SrAgO$_2$ (strontium silver oxide) (Cmmm) by MACE-MPA-0 (machine-learned potential) => compression modulus 79 GPa